Calculated properties

| Formula | Symmetry | Functional | Result | experiment |
|---|---|---|---|---|
| GaMnYO5 | No. 55 | Boltzmann equation in r2SCAN | r2SCAN average phonon linewidth-to-frequency ratio at room temperature 1.4 % | - |
| boron subarsenide (B6As) | - | r2SCAN | theoretical density 3.60 g/cc; energy above the convex hull of competing phases -180 meV/atom; cohesive energy (E_coh) 5.93 eV per atom | density = 3.59 g/cm³ (boron carbide type, rhombohedral, 300 K, pycnometric) |
| BiAg2O3 | No. 34 | AMSET without the carriers' screening of phonons (r2SCAN's bands fitted to HSE06's, with spin-orbit coupling) | electron mobility at 900 K (AMSET) 0.0 cm² V⁻¹ s⁻¹; peak n-type thermoelectric power factor S²σ at 900 K from AMSET 1.3 μW/(cm K²); S (AMSET, n_e = 10¹⁹ cm⁻³, T = 900 K) -562 μV/K; peak dimensionless figure of merit for electron carriers at 900 K with an assumed phonon thermal conductivity κ_ph 0.11; AMSET electron mobility along the second-best axis at 900 K 0.0 cm² V⁻¹ s⁻¹; 1/τ_POP (electrons, pure crystal, 900 K) 806.2 per ps | - |
| InZnAsTe (012) surface | No. 25 | r2SCAN | surface energy 0.5 J/m² | - |